DFT results

We ran PBEsol ΔSCF on r²SCAN+rVV10 geometries on an N atom (in Cl4H5HfN3Ta; bonded to H, Ta and Hf) of the adsorbed product of the step Hf-N-H* + TaCl5 → Hf-N-TaCl4* + HCl (earlier: HfCl4 binds at N-H and loses Cl as HCl, then NH3 replaces the grafted group's Cl with NH2, releasing HCl (three times)) on β-Si3N4(0001) with 6.0 NH2 and 6.0 NH per nm² (coverage 0.67 per nm²) (remark: its lab check passed, but had no case like this; the product may have lower forms) and found that its N 1s core ionization energy (relative to the vacuum level of the surface with no adsorbate, calibrated using one experimental peak) is 400.08 eV and its N 1s relative binding energy (substrate line set to zero) is -0.47 eV.
We ran r²SCAN ΔSCF on r²SCAN+rVV10 geometries on an N atom (in C4H12N2Sn; bonded to 2 C and Sn) of the adsorbed product of the step O-Sn(NMe2)3* + H → O-Sn(NMe2)2* + HNMe2 (earlier: Sn(NMe2)4 binds at O-H and loses NMe2 as HNMe2) on (101)-oriented α-cristobalite SiO2 with a single-silanol surface concentration of 4.9 × 10¹⁴ cm⁻² (at a coverage of 0.61/nm²) (remark: its lab check passed, but had no case like this; the product may have lower forms; about the mean of a spin-split line) and found that its N 1s core ionization energy (relative to the vacuum level of the surface with no adsorbate, calibrated using one experimental peak) is 403.54 eV.